Within RPBE//r²SCAN+rVV10, the reaction O-Hf(OMe)3* + H2O → O-Hf(OH)(OMe)2* + MeOH (co-reactant's ligand exchange; following O-H* + Hf(OMe)4 → O-Hf(OMe)3* + MeOH; the grafted Hf is bonded to one O and one OH of the surface) on α-cristobalite SiO2(101) terminated by 4.9 non-geminal single silanol groups per nm² (A = 1.63 nm² per surface cell) (remark: not checked against measurements) is found to have an E_ads of the unreacted molecule (negative = bound) of -0.36 eV, a ΔE_rxn from the separated reactants to the separated products of -0.08 eV, an E_rxn with the gaseous product still adsorbed, relative to the separated reactants of -0.21 eV and an energy cost of desorbing the gaseous product from the surface of 0.13 eV.
Within r2SCAN, La(In) in Ga1 In1 O4 Zn1 [R3m] (ordered cell, neutral defect) is found to have a d(La–O) for the 6 closest O atoms of 2.39 Å and a force constant k of the La–O stretch (6 nearest O atoms) of 4.1 eV/Å².